Simulation summary

According to DFT (PBEsol), Cs2MoOF5 (space group I4mm) has a magnetic moment per atom of 0.1 Bohr magnetons per atom.
According to HSE06 hybrid DFT, PtNi2 (space group I41/amd) has a magnetic moment per atom of 0.8 Bohr magnetons per atom.
At the LDA+U level, NiO6Sr2U (space group Fm-3m) shows a magnetic moment per atom of 0.2 Bohr magnetons per atom.
At the r2SCAN meta-GGA level, the (10-10) surface of Rb2LiCrBr6 (space group P-3m1) (6.3 Å film) shows a magnetic moment per atom of 0.3 Bohr magnetons per atom.
According to HSE06 hybrid DFT, O4TiV (space group I41md) has a magnetic moment per atom of 0.2 Bohr magnetons per atom.
According to r2SCAN meta-GGA, a Fe6Ga(0001) slab (space group R-3m) (11.4 Å thick layer) has a magnetic moment per atom of 2.3 Bohr magnetons per atom.
According to r2SCAN meta-GGA, a C2FeY2(001) slab (space group C2/m) (16.9 Å thick layer) has a magnetic moment per atom of 0.2 Bohr magnetons per atom.
At the optB88-vdW level, a Co5Ti(100) slab (space group Cmmm) (3.5 Å thick layer) (remark: doubtful) shows a magnetic moment per atom of 1.1 Bohr magnetons per atom.